- a regular Ge-Ge bond with added H near the interface of nitrided GeO2 on Ge(001), 1.1 Å into the Ge from interface 2: hybrid DFT (HSE06) (remark: one site in one model; the passivant doesn't stay bonded at the defect; the defect moves or rebonds away from this site; its depth differs with its charge; this method missed its lab check) defect level (+1/-1) above E$_V$ of germanium 0.48 eV
- Ga adatom on bare InAs(110): rev-vdW-DF2 (remark: the same calculation in r2SCAN+rVV10 missed its lab check on barriers) lowest hopping diffusion barrier 0.204 eV, second-lowest directional hopping barrier for surface diffusion 0.479 eV
- oxygen vacancy near the a-Al$_2$O$_3$/a-SiO$_2$ interface, 5.2 Å into the amorphous Al2O3 from interface 1, total charge +2, reaction: H in the O vacancy + H on a nearby anion → the vacancy + H2: HISS (remark: one path at one site in one model; an end point may not be fully relaxed; may include a change elsewhere in the stack; not checked against measurements) forward energy barrier 0.57 eV
- α-aluminum oxide, selenium-on-oxygen substitution (Se$_\text{O}$), orientationally averaged, 1×10²⁰ cm⁻³ defects in the +4 charge state, Se displaced on relaxation into an interstitial–vacancy-like pair, without phonon–carrier scattering: HSE06 (partly with r2SCAN force constants) + T-matrix and Boltzmann transport (remark: the same calculation in r2SCAN missed its lab check on dopants that give free carriers; the defect's scattering is probably a little low) lattice thermal conductivity κ$_L$ at 200 K 33.3 W/m-K, lattice thermal conductivity κ$_L$ at 400 K 17.2 W/m-K, lattice thermal conductivity κ$_L$ at 600 K 12.5 W/m-K
- otherwise H-passivated Si(110) surface, reaction H2O(g) → OH* + H* (dissociative adsorption) at two top atoms that face each other across a trough (bare Si and bare Si), surface supercell of 1.25 nm²: r2SCAN+rVV10 (remark: this method missed its lab check on barriers; no saddle was found) activation energy from the start of the reaction path 0.00 eV
- SiH$_2$Cl$_2$ on the clean rutile GeO$_2$(110) surface, coverage 0.93 per nm², reacted: split into SiHCl2 (on O) and H (on O), 1 Si-H bond opened: r2SCAN+rVV10 (remark: not checked against measurements; electrons probably enter the slab's conduction band, so it's sensitive to the cell and method; depends on the slab's thickness; other products may be lower) adsorption energy of the reacted state relative to the gas-phase molecule (negative if exothermic) -1.20 eV
- rhombohedral LAO (R$\bar{3}$c), nitrogen–magnesium complex (N$_\text{O}$–Mg$_\text{Al}$), global-minimum configuration found for each charge state: DFT (r2SCAN) (remark: not checked against measurements) charge-state transition level (3+/2+) referenced to the VBM 0.49 eV
- cassiterite (stannic oxide), cadmium-on-tin substitution (Cd$_\text{Sn}$), global-minimum configuration found for each charge state: DD-r2SCAN (remark: not checked against measurements) relaxation volume in charge state -2 with the Fermi level at the valence band maximum 10.7 Å^3, relaxation volume for q = -2, E$_F$ at the CBM -6.5 Å^3, slope of defect formation energy vs. (001) biaxial tensile strain, charge state -2, Fermi level at VBM -181 meV/%, dE_f/dε (uniaxial stress ∥ [100], tensile ε > 0, q = -2, E$_F$ = E$_{VBM}$) -36 meV/%
- amorphous GaF$_3$ (a-GaF$_3$), ligand transfer F* + Si(CH3)4 → CH3* + SiF(CH3)3, which hands CH3 to a top Ga atom (originally bonded to 5 F), cell area 1.39 nm²: r2SCAN+rVV10 (remark: this method missed its lab check on barriers; one site of one small amorphous model) activation energy from the adsorbed state 0.87 eV, transition-state energy relative to the separated reactants 0.35 eV, barrier for the reverse step, starting from the adsorbed products 1.36 eV
- hydroxylated monoclinic HfO$_2$ ($\bar{1}$11) facet with 2.3 terminal OH and 2.3 μ-OH groups per nm², surface Hf atom (bonded to 6 O, and to O of the adsorbate; 1.9 Å below the adsorbate-free surface's top heavy atom; one of 2 alike) beside the adsorbed product of the step W(CO)6 → W(CO)5* + CO, surface coverage 0.76 nm⁻²: PBEsol ΔSCF on r2SCAN+rVV10 geometries (remark: its lab check passed, but had no case like this; the product may have lower forms; less sure for a transition metal in a compound) binding energy offset of the hafnium 4f7/2 photoemission peak from the substrate's own peak 0.16 eV
- 4H-silicon carbide (P6$_3$mc), magnesium–arsenic complex (Mg$_\text{Si}$–As$_\text{Si}$), 4H polytype, charge -1, C1 symmetry, local vibrational mode: the 2nd highest of 5, mostly of atoms other than the defect's Mg, in a phonon gap: DFT (r2SCAN) (remark: its lab check passed, but had no case like this; the structure may be metastable in r2SCAN) mode frequency (harmonic) 711 cm-1, ω$_{harm}$ (²⁶Mg substituted for ²⁴Mg at the defect Mg) 710 cm-1, harmonic frequency with ¹³C replacing one ¹²C atom 2.06 Å from the defect's Mg 693 cm-1
- C (Fd-3m), S on C's site, charge -1, spin 1/2, about C2v symmetry, nucleus: C with 4 C at 1.53 to 1.58 Å, 2.67 Å from the atom with the most spin, mean of 2 alike: hybrid DFT (HSE06) (remark: probably depends on the cell's size) ¹³C Fermi contact term a 73.2 MHz, ¹³C anisotropic hyperfine parameter b (A∥ = a + 2b) 0.56 MHz, site spin magnetisation (Voronoi-cell integration) 0.015 electrons, s-projected spin magnetization within the atom's PAW sphere 0.009 electrons, N$_p$↑ − N$_p$↓ in the atom's PAW sphere 0.003 electrons
- zinc-blende ZnSe (F-43m), interstitial Fe, charge +1, 3 unpaired electrons: DFT (PBEsol) separation between the iron atom and each of its 3 nearest zinc atoms 2.58 Å, force constant k of the Fe–Zn stretch (3 nearest Zn atoms) 2.5 eV/Å², 4th shortest Fe–Zn interatomic distance 2.63 Å, Fe–Zn stretching force constant for the 4th nearest Zn atom 2.3 eV/Å², separation between the iron atom and each of its 3 nearest selenium atoms 2.72 Å, force constant k of the Fe–Se stretch (3 nearest Se atoms) 0.6 eV/Å²
- OH-terminated amorphous SiO$_2$ (4.1 OH/nm²), reaction O-H* + O-Cu(hfac)* → (O)2Cu* + Hhfac (later ligand exchange; following O-H* + Cu(hfac)2 → O-Cu(hfac)* + Hhfac; the grafted Cu is bonded to one O and one OH of the surface), surface supercell of 1.45 nm²: r2SCAN+rVV10 (remark: one patch of a glass that a learned potential made) TS distance between the H and O atoms that become bonded 0.98 Å, TS distance between the Cu and O atoms that become bonded 1.89 Å, TS bond length of the O–H bond that is cleaved 2.21 Å, R(Cu-O) in the transition-state geometry, shorter of the two bonds broken 2.00 Å, TS bond length of the longer of the two Cu–O bonds that are cleaved 3.27 Å, lower bound on the imaginary mode frequency at the first-order saddle point 391 cm-1
- polar orthorhombic (Pca21) ZrO2 with La on 12.5% of the cation sites and Mo on 6.25% of the cation sites, stress-free, one quasi-random Zr26La4Mo2O64 cell, uniform polarization reversal with oxygen crossing the cation planes, through Pbcm: HSE06 on r2SCAN+rVV10 geometries calculated band gap (at the transition state) 2.7 eV
- amorphous InGaZnO_x (In/Ga/Zn molar ratio 1/1/2), Zn atom (neighbours O at 1.85, 1.97 and 2.10 Å; H at 1.67 Å; nearest metal In at 3.03 Å; 1.67 Å from the defect) at an O vacancy holding one H (charge +1; as H on metal; the missing O was bonded to 2 In and 2 Zn; nearest metals Zn at 1.7 Å, In at 2.2 Å, In at 2.5 Å, Zn at 2.7 Å and Ga at 3.2 Å): HSE06 ΔSCF on r2SCAN geometries (remark: not checked against measurements; a learned potential made the glass; without the cell's charged background, about 0.2 eV higher per unit of positive charge) E$_B$(Zn 2p) − ⟨E$_B$(Zn 2p, defect-free film)⟩ 0.46 eV